First-principles data

| compound | space group | theory | result |
|---|---|---|---|
| wolframite InTaO4 | P2/c | DFT-HSE06 | computed least direct gap 5.53 eV; density 8.25 g/cm³ |
| CsRbTe | F-43m | DFT-HSE06 | computed least direct gap 3.00 eV |
| tetragonal CsF4V | P4/mmm | r²SCAN+U+rVV10 | computed least direct gap 1.74 eV |
| CsBrCl3 | I4/mmm | DFT-HSE06 | computed least direct gap 2.35 eV |
| orthorhombic AlHTe | Pnnm | DFT-HSE06 | computed least direct gap 3.76 eV; density 3.51 g/cm³; energy above competing phases 23 meV/atom |
| rhombohedral F3Li3MoO3 | R3 | DFT-HSE06 | computed least direct gap 5.75 eV |
| orthorhombic AuCsO2 | Cmcm | r²SCAN+rVV10 | computed least direct gap 2.25 eV |
| LiFe3O6 | R3 | PBE+U | computed least direct gap 0.75 eV |
| cubic CsORb | F-43m | DFT-HSE06 | computed least direct gap 1.34 eV |
| CdPt3O6 | Cmmm | DFT-HSE06 | computed least direct gap 1.25 eV |
| monoclinic CuF4K2 | P2_1/c | DFT-r2SCAN | computed least direct gap 2.38 eV |
| tetragonal Cl5Cs2CuPd | P4/mmm | DFT-HSE06 | computed least direct gap 1.54 eV |